- Th$_2$AlH$_4$ [I4/mcm]: r2SCAN meta-GGA ε$_2$ at 0.5 eV excluding the intraband (Drude) term 30, ε$_2$ at 0.75 eV excluding the intraband (Drude) term 26, ε$_2$ at 1 eV excluding the intraband (Drude) term 27, ε$_2$ at 1.25 eV excluding the intraband (Drude) term 27, ε$_2$ at 1.5 eV excluding the intraband (Drude) term 30, ε$_2$ at 2 eV excluding the intraband (Drude) term 22
- ErNi2Al3 [P6/mmm]: r2SCAN meta-GGA ε$_2$ at 3 eV excluding the intraband (Drude) term 12, ε$_2$ at 5 eV excluding the intraband (Drude) term 8.4
- Mg$_3$Au$_2$Ga [Immm]: r2SCAN meta-GGA ε$_2$ at 3 eV excluding the intraband (Drude) term 9.2, ε$_2$ at 5 eV excluding the intraband (Drude) term 3.3
- La$_6$AgAl$_5$ [Cmmm]: r2SCAN meta-GGA ε$_2$ at 0.5 eV excluding the intraband (Drude) term 33, ε$_2$ at 0.75 eV excluding the intraband (Drude) term 28, ε$_2$ at 1 eV excluding the intraband (Drude) term 37, ε$_2$ at 1.25 eV excluding the intraband (Drude) term 42, ε$_2$ at 1.5 eV excluding the intraband (Drude) term 35, ε$_2$ at 2 eV excluding the intraband (Drude) term 22
- Y$_3$Ni$_2$B$_2$N$_3$ [I4/mmm]: r2SCAN meta-GGA ε$_2$ at 0.5 eV excluding the intraband (Drude) term 24, ε$_2$ at 0.75 eV excluding the intraband (Drude) term 15, ε$_2$ at 1 eV excluding the intraband (Drude) term 10, ε$_2$ at 1.25 eV excluding the intraband (Drude) term 7.4, ε$_2$ at 1.5 eV excluding the intraband (Drude) term 5.2, ε$_2$ at 2 eV excluding the intraband (Drude) term 5.6
- HfNiCuIn [F-43m]: r2SCAN meta-GGA ε$_2$ at 3 eV excluding the intraband (Drude) term 12, ε$_2$ at 5 eV excluding the intraband (Drude) term 13
- Ba$_3$Ni$_2$Sb$_4$ [C2/m]: r²SCAN+rVV10 ε$_2$ at 0.5 eV excluding the intraband (Drude) term 21, ε$_2$ at 0.75 eV excluding the intraband (Drude) term 14, ε$_2$ at 1 eV excluding the intraband (Drude) term 11, ε$_2$ at 1.25 eV excluding the intraband (Drude) term 9.2, ε$_2$ at 1.5 eV excluding the intraband (Drude) term 8.5, ε$_2$ at 2 eV excluding the intraband (Drude) term 8.3
- ErRhIn [P-62m]: r2SCAN meta-GGA ε$_2$ at 3 eV excluding the intraband (Drude) term 13, ε$_2$ at 5 eV excluding the intraband (Drude) term 6.9
- PdCu$_2$Zn$_5$ [I4/mmm]: r2SCAN meta-GGA ε$_2$ at 0.5 eV excluding the intraband (Drude) term 92, ε$_2$ at 0.75 eV excluding the intraband (Drude) term 35, ε$_2$ at 1 eV excluding the intraband (Drude) term 17, ε$_2$ at 1.25 eV excluding the intraband (Drude) term 10, ε$_2$ at 1.5 eV excluding the intraband (Drude) term 7.3, ε$_2$ at 2 eV excluding the intraband (Drude) term 7.1
- Hf$_2$MnIr [P4/mmm]: r2SCAN meta-GGA ε$_2$ at 3 eV excluding the intraband (Drude) term 22, ε$_2$ at 5 eV excluding the intraband (Drude) term 11
- ordered LaIn$_{0.2}$Ga$_{0.8}$ [P4/mmm]: r2SCAN meta-GGA ε$_2$ at 0.5 eV excluding the intraband (Drude) term 20, ε$_2$ at 0.75 eV excluding the intraband (Drude) term 36, ε$_2$ at 1 eV excluding the intraband (Drude) term 47, ε$_2$ at 1.25 eV excluding the intraband (Drude) term 50, ε$_2$ at 1.5 eV excluding the intraband (Drude) term 38, ε$_2$ at 2 eV excluding the intraband (Drude) term 24
- HfTiFe2 [P4/mmm]: r2SCAN meta-GGA ε$_2$ at 3 eV excluding the intraband (Drude) term 31, ε$_2$ at 5 eV excluding the intraband (Drude) term 12
- Sr3Pd4Sb4 [Pmmm]: r²SCAN+rVV10 ε$_2$ at 3 eV excluding the intraband (Drude) term 8.9, ε$_2$ at 5 eV excluding the intraband (Drude) term 6.3
- CaIrAs [I4$_1$md]: r2SCAN meta-GGA ε$_2$ at 0.5 eV excluding the intraband (Drude) term 55, ε$_2$ at 0.75 eV excluding the intraband (Drude) term 37, ε$_2$ at 1 eV excluding the intraband (Drude) term 25, ε$_2$ at 1.25 eV excluding the intraband (Drude) term 26, ε$_2$ at 1.5 eV excluding the intraband (Drude) term 23, ε$_2$ at 2 eV excluding the intraband (Drude) term 13
- MgCoRhGa [F-43m]: r2SCAN meta-GGA ε$_2$ at 3 eV excluding the intraband (Drude) term 8.5, ε$_2$ at 5 eV excluding the intraband (Drude) term 8.9
- SrZrCu4Al2 [P-6m2]: r2SCAN meta-GGA ε$_2$ at 0.5 eV excluding the intraband (Drude) term 19, ε$_2$ at 0.75 eV excluding the intraband (Drude) term 32, ε$_2$ at 1 eV excluding the intraband (Drude) term 33, ε$_2$ at 1.25 eV excluding the intraband (Drude) term 23, ε$_2$ at 1.5 eV excluding the intraband (Drude) term 18, ε$_2$ at 2 eV excluding the intraband (Drude) term 17
- HfRu$_2$Zn [P4/mmm]: r2SCAN meta-GGA ε$_2$ at 3 eV excluding the intraband (Drude) term 17, ε$_2$ at 5 eV excluding the intraband (Drude) term 15
- cubic Pd3S4Sm [Pm-3n]: r2SCAN meta-GGA ε$_2$ at 0.5 eV excluding the intraband (Drude) term 23, ε$_2$ at 0.75 eV excluding the intraband (Drude) term 7.4, ε$_2$ at 1 eV excluding the intraband (Drude) term 2.4, ε$_2$ at 1.25 eV excluding the intraband (Drude) term 5.7, ε$_2$ at 1.5 eV excluding the intraband (Drude) term 6.2, ε$_2$ at 2 eV excluding the intraband (Drude) term 16
- VMnFeCo [F-43m]: r2SCAN meta-GGA ε$_2$ at 3 eV excluding the intraband (Drude) term 18, ε$_2$ at 5 eV excluding the intraband (Drude) term 6.7
- Sc$_3$Ru$_2$Cd [P4/mmm]: r2SCAN meta-GGA ε$_2$ at 3 eV excluding the intraband (Drude) term 11, ε$_2$ at 5 eV excluding the intraband (Drude) term 10
- La$_6$CoPdPt$_2$ [R3]: r2SCAN meta-GGA ε$_2$ at 3 eV excluding the intraband (Drude) term 9.1, ε$_2$ at 5 eV excluding the intraband (Drude) term 7.2
- RhPd$_3$Sb$_2$ [Ibam]: r2SCAN meta-GGA ε$_2$ at 3 eV excluding the intraband (Drude) term 11, ε$_2$ at 5 eV excluding the intraband (Drude) term 6.7
- ZrRhGe [P-62m]: r2SCAN meta-GGA ε$_2$ at 3 eV excluding the intraband (Drude) term 18, ε$_2$ at 5 eV excluding the intraband (Drude) term 9.7
- NbCuZnGa [Pmmm]: r2SCAN meta-GGA ε$_2$ at 3 eV excluding the intraband (Drude) term 15, ε$_2$ at 5 eV excluding the intraband (Drude) term 12
- Ru3Ir7 [C2/m]: r2SCAN meta-GGA ε$_2$ at 0.5 eV excluding the intraband (Drude) term 74, ε$_2$ at 0.75 eV excluding the intraband (Drude) term 57, ε$_2$ at 1 eV excluding the intraband (Drude) term 50, ε$_2$ at 1.25 eV excluding the intraband (Drude) term 43, ε$_2$ at 1.5 eV excluding the intraband (Drude) term 43, ε$_2$ at 2 eV excluding the intraband (Drude) term 40
- HfRhZn$_{11}$ [C2/m]: r2SCAN meta-GGA ε$_2$ at 3 eV excluding the intraband (Drude) term 19, ε$_2$ at 5 eV excluding the intraband (Drude) term 7.8
- LaNiRhSi$_2$ [P4/nmm]: r2SCAN meta-GGA ε$_2$ at 3 eV excluding the intraband (Drude) term 11, ε$_2$ at 5 eV excluding the intraband (Drude) term 10
- Sr$_2$Pd$_3$InSb$_4$ [P-4m2]: r²SCAN+rVV10 ε$_2$ at 3 eV excluding the intraband (Drude) term 12, ε$_2$ at 5 eV excluding the intraband (Drude) term 7.5
- BaLaCl$_4$ [C2/c]: r²SCAN+rVV10 ε$_2$ at 0.5 eV excluding the intraband (Drude) term 1.0, ε$_2$ at 0.75 eV excluding the intraband (Drude) term 0.65, ε$_2$ at 1 eV excluding the intraband (Drude) term 0.47, ε$_2$ at 1.25 eV excluding the intraband (Drude) term 0.46, ε$_2$ at 1.5 eV excluding the intraband (Drude) term 0.59, ε$_2$ at 2 eV excluding the intraband (Drude) term 2.7
- ordered MgGa$_{0.8}$Al$_{0.2}$ [P4/mmm]: r2SCAN meta-GGA ε$_2$ at 0.5 eV excluding the intraband (Drude) term 30, ε$_2$ at 0.75 eV excluding the intraband (Drude) term 13, ε$_2$ at 1 eV excluding the intraband (Drude) term 17, ε$_2$ at 1.25 eV excluding the intraband (Drude) term 34, ε$_2$ at 1.5 eV excluding the intraband (Drude) term 17, ε$_2$ at 2 eV excluding the intraband (Drude) term 26
- TiRh$_6$Zn$_5$ [Cmmm]: r2SCAN meta-GGA ε$_2$ at 0.5 eV excluding the intraband (Drude) term 79, ε$_2$ at 0.75 eV excluding the intraband (Drude) term 35, ε$_2$ at 1 eV excluding the intraband (Drude) term 24, ε$_2$ at 1.25 eV excluding the intraband (Drude) term 21, ε$_2$ at 1.5 eV excluding the intraband (Drude) term 19, ε$_2$ at 2 eV excluding the intraband (Drude) term 19
- MgZn$_4$Bi [F-43m]: r2SCAN meta-GGA ε$_2$ at 3 eV excluding the intraband (Drude) term 8.9, ε$_2$ at 5 eV excluding the intraband (Drude) term 1.7